{"compound": "triclinic Ba2Sb2As3P", "space_group": "P1", "method": "LAK", "remark": "doubtful: it includes the strain energy of another functional's geometry", "ΔHf [eV per atom]": -0.67}
{"compound": "HfTi2Se", "system": "slab cut parallel to the (110) plane, about 10 Å thick (on the ordered crystal's own axes), with Mo for the outermost Ti", "method": "mTASK", "work function [eV]": 2.77}
{"compound": "cubic Nb3Te", "space_group": "Pm-3n", "system": "Se_{Te}, 1 in 8", "method": "PBEsol", "DOS within ~0.4 eV of EF [states/eV per atom]": 0.520}
{"compound": "As2O3", "system": "Ge substituting for As (site 2 of 2) in a sheet, 1 in 8", "method": "r2SCAN", "substitutional energy [eV]": 0.51}
{"compound": "InVO4-V", "system": "Hf_{V}, 1 in 4", "method": "PBEsol", "total spin moment ms of the cell [Bohr magnetons]": 0.999, "largest local magnetic moment (spin contribution) [Bohr magnetons]": 0.130}
{"compound": "monoclinic HfSnPt2Se8", "space_group": "P2/m", "system": "vanadium substitutional on hafnium, 1 in 4", "method": "DD-r2SCANH", "remark": "doubtful", "total spin moment ms of the cell [Bohr magnetons]": 1}
{"compound": "Nb2AuC", "space_group": "R3m", "system": "(11-20) surface, 9.4 Å film", "method": "HSE06", "computed energy gap [eV]": 0.00}
{"compound": "MgIn2Se4", "space_group": "P-42m", "method": "r2SCANh", "computed largest energy gap near the Fermi level [eV]": 2.123, "computed ε(lowest unoccupied) − ε(highest occupied) [eV]": 2.123}
{"compound": "trigonal Pt2Si", "space_group": "P31m", "system": "Sn_{Pt} (11-fold site), 1 in 18", "method": "HSE06", "remark": "doubtful: the cell's symmetry or starting geometry may have kept it from a lower structure", "substitutional energy [eV]": 2.38}
{"compound": "(010) monoclinic Ga3Al2N2P3 surface", "space_group": "Cm", "system": "3.6 Å film", "method": "PBEsol", "surface formation energy [J/m^2]": 0.72}
{"compound": "Sn3GeS4Se4", "space_group": "P222", "method": "mBJ", "directionally averaged hole effective mass (harmonic mean) [mₑ]": 2.599}
{"compound": "(110) tetragonal WIr2Ga surface", "space_group": "P4/mmm", "system": "4.0 Å film", "method": "r2SCAN", "work function [eV]": 4.88}
{"compound": "Ir4CoAl5", "space_group": "P4/mmm", "method": "r2SCAN", "frequency of the lowest Γ-point optical mode (negative values denote imaginary frequencies) [cm⁻¹]": 67.85}
{"compound": "(110) tetragonal LaPtAs surface", "space_group": "I41md", "system": "7.4 Å film", "method": "HSE06", "computed energy gap [eV]": 0.34}
{"compound": "Mn2CoGe", "space_group": "F-43m", "system": "Bi substituting for Co, 1 in 8", "method": "PBEsol", "remark": "doubtful", "DOS within ~0.4 eV of EF [states/eV per atom]": 0.888, "spin polarisation near the Fermi level [%]": 40.50, "total spin moment ms of the cell [Bohr magnetons]": 23.99, "largest local magnetic moment (spin contribution) [Bohr magnetons]": 2.776}
{"compound": "orthorhombic MgCN2", "space_group": "Pnma", "system": "S_{N} (site 2 of 2), 1 in 16", "method": "PBEsol", "remark": "doubtful", "computed largest energy gap near the Fermi level [eV]": 1.497}
{"compound": "(100) tetragonal NbAsO5 surface", "space_group": "P4/n", "system": "16.5 Å film", "method": "HSE06", "computed direct gap Eg,dir [eV]": 4.221}
{"compound": "Cd4HgS3Te2", "space_group": "Cm", "method": "PET-OMat-S (machine-learned potential)", "incompressibility [GPa]": 44}
{"compound": "monoclinic wolframite scandium niobate", "system": "Na substitutional on Sc, 1-in-4 replacement", "method": "HSE06", "substitutional energy [eV]": 9.79}
{"compound": "orthorhombic Mg5YPt", "space_group": "Cmcm", "system": "Cu_{Mg} (10-fold site), 1 in 30", "method": "AM05", "remark": "doubtful: it includes the strain energy of another functional's geometry", "substitutional energy [eV]": 0.42}
{"compound": "(001) tetragonal K2UO4 surface", "space_group": "I4/mmm", "system": "6.6 Å film", "method": "HSE12", "computed direct gap Eg,dir [eV]": 4.588}
{"compound": "triclinic ordered Sn0.2Ge0.4Si0.4", "space_group": "P1", "method": "PBEsol", "remark": "doubtful: it relaxed to a cell whose proportions differ from the given one's by over 8%", "cell volume per atom [Å³ per atom]": 23.7}
{"compound": "cubic CaPd3S4", "space_group": "Pm-3n", "system": "V_{Ca}[0], 32-atom cell", "method": "LDA", "remark": "doubtful: the moment doesn't fit the electron count, so bands are partly filled on this k-mesh", "total spin moment ms of the cell [Bohr magnetons]": 1.316, "largest local magnetic moment (spin contribution) [Bohr magnetons]": 0.052}
{"compound": "CsHgBiF6", "space_group": "P312", "system": "(11-20) surface, 12.5 Å film", "method": "r2SCAN+D4", "surface formation energy [J/m^2]": 0.17}